Calculated properties

Calculations on the band of the Si-O stretch of O bonded to three La and Si (mixed with the symmetric N-C stretch of CH3 bonded to N; the higher in wavenumber of 2 such; one mode per cell) at the reacting site after the step SiMe3(NMe2) → SiMe3* + NMe2* on bare hexagonal La2O3(0001) (1.2 nm² cell) with DFT-PBEsol (remark: not checked against measurements; the product may have lower forms) yield an infrared band strength per cell for out-of-plane polarisation of 110 km/mol.
Calculations on the band of the wag of NH2 bonded to Hf and Si (mixed with the twist of NH2 bonded to Hf and Si; antisymmetric Si-N stretch of N bonded to Hf and two Si; the 2nd highest in wavenumber of 4 such; one mode per cell) at the reacting site after the step N-H* + HfI4 → N-HfI3* + HI on β-Si3N4(0001) with 6.0 NH2/nm² and 6.0 NH/nm² (1.5 nm² cell) with r2SCAN+rVV10 (remark: not checked against measurements; the product may have lower forms) yield an infrared band strength per cell for out-of-plane polarisation of 1.2 km/mol.